DFT results

With PET-OMAD-S (machine-learned potential), we obtain for the Sc-Pd-Cu-Ga compound Sc4PdCu2Ga (R-3m, rhombohedral) ((11-20) in-plane biaxial strain of +0.5%) an E_strained − E_unstrained of 0.432 meV atom⁻¹ and a ⟨σ∥⟩ (tension positive) of 0.816 GPa.
Calculations on CO2 (P42/mnm) (started as P41212) with SCAN+rVV10 yield a heat of formation of -1.36 eV per atom.
Calculations on BaYAlO4 (barium yttrium aluminum oxide) (I4mm, tetragonal) (keeping the BaLaAlO4 lattice) with HSE06 yield a calculated bandgap energy of 4.87 eV.
Calculations on Mo3WSe8 (molybdenum tungsten selenide) (Pm, monoclinic) with GFN1-xTB (tight binding) (remark: doubtful: it relaxed to a cell whose proportions differ from the given one's by over 8%) yield a mean atomic volume of 19.6 A^3/atom.
With r²SCAN, we obtain for the Ru-Ni-Cu compound Ru2NiCu5 (C2/m, monoclinic) (at p = 5 GPa) a lattice parameter a of 5.413 Å, a unit-cell parameter b of 8.483 Å, a lattice constant c of 4.853 Å, a density of 10.14 g/cm^3, a ⟨dNN⟩ of 2.427 Å and a shortest Ni nearest-neighbour distance of 2.427 Å.
With PET-OMat-S (machine-learned potential), we obtain for Sr2CuMn3P4 (strontium copper manganese phosphide) (P-4m2, tetragonal) a heat of formation of -0.56 eV per atom.
With PET-MAD-S 1.6 (machine-learned potential), we obtain for Ge2BiSbTe5 (P1, triclinic) a lowest zone-centre optic mode frequency (negative when imaginary) of 28.89 cm⁻¹.
Calculations on the Au-In-Bi compound Au6In5Bi (R32, rhombohedral) (+4.5% strain applied along the [1-100] axis) with r²SCAN yield an average transverse strain of -1.767 %.